First-principles data

DFT-HSE06 run on orthorhombic LaSeCl (space group Pnma, No. 62), (100)-oriented surface, 18.8 Å film finished: surface formation energy = 0.7 J m-2
DFT-PBEsol run on tetragonal VPt₇ (space group I4/mmm, No. 139), (100)-oriented surface, 7.8 Å film finished: surface formation energy = 2.3 J m-2
rev-vdW-DF2 run on trigonal CuPd₆AuSn₄ (space group P3̄m1, No. 164), (101̄0)-oriented surface, 11.7 Å film (remark: doubtful: it includes the strain energy of another functional's geometry) finished: surface formation energy = 1.0 J m-2
PET-OMat-S+D3(BJ) (machine-learned potential) run on SrI2-type EuI₂, (010)-oriented surface, 14.8 Å film finished: surface formation energy = 0.3 J m-2
DFT-PBEsol run on cubic Cs₂KRhCl₆ (space group Fm3̄m, No. 225), (110)-oriented surface, 14.9 Å film finished: surface formation energy = 0.2 J m-2
DFT (LDA) run on orthorhombic ZrAgAl (space group Cmcm, No. 63), (010)-oriented surface, 8.0 Å film (remark: doubtful: it includes the strain energy of another functional's geometry) finished: surface formation energy = 1.9 J m-2
DFT-HSE06 run on tetragonal VWGeSi₃ (space group P4mm, No. 99), (110)-oriented surface, 6.8 Å film (remark: doubtful: it includes the strain energy of another functional's geometry) finished: surface formation energy = 2.4 J m-2
DFT-r2SCAN run on tetragonal Zr₅Fe₄Rh (space group P4/mmm, No. 123), (110)-oriented surface, 8.9 Å film finished: surface formation energy = 1.8 J m-2
MEAM (force field) run on Pt (space group Fm-3m), (311) surface, 4.7 Å film finished: surface formation energy = 2.1 J m-2 [experiment: Pt (Fm-3m): mean surface energy 2.28 J/m² (at the melting point)]
PET-OMat-S (machine-learned potential) run on η-Mn₃N₂, (101)-oriented surface, 8.2 Å film (remark: not the ground state) finished: surface formation energy = 1.5 J m-2
r2SCAN+D3(BJ)-ATM run on trigonal TaWN (space group P31m, No. 157), (101̄0)-oriented surface, 4.5 Å film finished: surface formation energy = 2.9 J m-2
DFT (LDA) run on orthorhombic MoPAs (space group Cmc2₁, No. 36), (010)-oriented surface, 17.2 Å film (remark: doubtful: it includes the strain energy of another functional's geometry) finished: surface formation energy = 1.4 J m-2